## reduced-density amorphous InGaZnO4 (ρ = 4.75 g cm⁻³), metal atom (of those within 4 Å) whose 1s level changes most at an O vacancy (charge +2)
r2SCAN results
remark: such values missed their lab check; a learned potential made the glass; some sites include a lasting rearrangement of the glass
magnitude of the ⁶⁷Zn quadrupole coupling constant C_Q, averaged over 10 sites where the metal is Zn: 48.4 MHz
smallest absolute ⁶⁷Zn NQCC (C_Q) of 10 sites with Zn in that position: 14.7 MHz
max abs(C_Q) of ⁶⁷Zn over 10 sites where the atom is Zn: 57.5 MHz
standard deviation (1σ) of the magnitude of the ⁶⁷Zn quadrupolar coupling constant C_Q over 10 Zn sites: 12.4 MHz
mean absolute ⁷¹Ga quadrupolar coupling constant C_Q over 8 sites where that atom is Ga: 33.3 MHz
⁷¹Ga nuclear quadrupole coupling constant C_Q (smallest absolute value, 8 sites with Ga in that position): 11.7 MHz